c-BAs, N_{i}, charge +1 by PBEsol (partly with r²SCAN force constants) + T-matrix (remark: not checked against measurements; from a small supercell, whose images affect the defect strongly; rough, as an atom is too loosely held to be harmonic; rough, as its distortion may be an artifact of one k-point) -> lowest resonant phonon-scattering frequency (sharp or broad, from the scattering phase shifts) 3.0 THz
zinc-blende Ge0.5Si0.5, Ni_{Si}, ordered model, neutral by PBEsol (partly with r²SCAN force constants) + T-matrix (remark: not checked against measurements; rough, as its electronic state depends on the k-points; the real, disordered material conducts heat much less well; the force constants are rough; sensitive to a small gap between the defect's levels) -> lowest resonant phonon-scattering frequency (sharp or broad, from the scattering phase shifts) 1.0 THz
wurtzite AlN in P63mc, No. 186, Ni_{i}, neutral by HSE06 (partly with r²SCAN force constants) + T-matrix (remark: not checked against measurements) -> lowest resonant phonon-scattering frequency (sharp or broad, from the scattering phase shifts) 4.5 THz
zinc-blende InAs in F-43m, No. 216, vanadium-on-In substitution, neutral, 2 unpaired electrons by r²SCAN + T-matrix (remark: not checked against measurements; leaves out scattering by the defect's spin or reorientation; the host's gap nearly or wholly closes in this functional) -> lowest resonant phonon-scattering frequency (sharp or broad, from the scattering phase shifts) 1.9 THz
ZnInGaO4 in R3m, No. 160, H_{i}, ordered model, charge +1 by PBEsol (partly with r²SCAN force constants) + T-matrix (remark: not checked against measurements; the defect's scattering is probably a little low; a charged defect's resonance can depend on the cell's size; the real, disordered material conducts heat much less well; rough, as an atom is too loosely held to be harmonic) -> lowest resonant phonon-scattering frequency (sharp or broad, from the scattering phase shifts) 2.1 THz
alpha-Al2O3 in R-3c, Ag on Al's site, charge -2, Ag relaxed off the site by HSE06 (partly with r²SCAN force constants) + T-matrix (remark: not checked against measurements; the defect's scattering is probably a little low; a charged defect's resonance can depend on the cell's size) -> lowest resonant phonon-scattering frequency (sharp or broad, from the scattering phase shifts) 2.6 THz
4H-SiC in P63mc, No. 186, Cu_{i}, 4H polytype, charge +1 by HSE06 (partly with r²SCAN force constants) + T-matrix (remark: not checked against measurements; the defect's scattering is probably a little low; a charged defect's resonance can depend on the cell's size; from a small supercell, whose images affect the defect strongly) -> lowest resonant phonon-scattering frequency (sharp or broad, from the scattering phase shifts) 5.0 THz
α-Ga2O3 in R-3c, P on O's site, charge -1 by r²SCAN + T-matrix (remark: not checked against measurements; the defect's scattering is probably a little low; a charged defect's resonance can depend on the cell's size) -> lowest resonant phonon-scattering frequency (sharp or broad, from the scattering phase shifts) 2.4 THz
diamond cubic Si in Fd-3m, Ta on Si's site, charge -1, 2 unpaired electrons by PBEsol (partly with r²SCAN force constants) + T-matrix (remark: not checked against measurements; leaves out scattering by the defect's spin or reorientation; from a small supercell, whose images affect the defect strongly) -> lowest resonant phonon-scattering frequency (sharp or broad, from the scattering phase shifts) 1.7 THz
C in Fd-3m, Ir on C's site, charge -1 by PBEsol (partly with r²SCAN force constants) + T-matrix (remark: not checked against measurements; from a small supercell, whose images affect the defect strongly; the force constants are rough) -> lowest resonant phonon-scattering frequency (sharp or broad, from the scattering phase shifts) 4.6 THz
monoclinic HfO2 in P21/c, No. 14, P_{O}, threefold O site, charge +1, P relaxed off the site, like an interstitial beside a vacancy by PBEsol (partly with r²SCAN force constants) + T-matrix (remark: not checked against measurements; the defect's scattering is probably a little low; a charged defect's resonance can depend on the cell's size; the host's anharmonic force constants fit less well than usual) -> lowest resonant phonon-scattering frequency (sharp or broad, from the scattering phase shifts) 5.2 THz
rock-salt MgO, As_{O}, charge +1, 2 unpaired electrons by HSE06 (partly with r²SCAN force constants) + T-matrix (remark: not checked against measurements; the defect's scattering is probably a little low; a charged defect's resonance can depend on the cell's size; leaves out scattering by the defect's spin or reorientation) -> lowest resonant phonon-scattering frequency (sharp or broad, from the scattering phase shifts) 3.7 THz